DFT results

Formula  Symmetry  Functional  Formation energy per atom [eV atom⁻¹]  experimental value
orthorhombic CdSb (cadmium monoantimonide)  No. 47  GGA-PBE  0.11  CdSb (Pbca): formation enthalpy -15.1 kJ/mol, or -0.0783 eV/atom (298 K)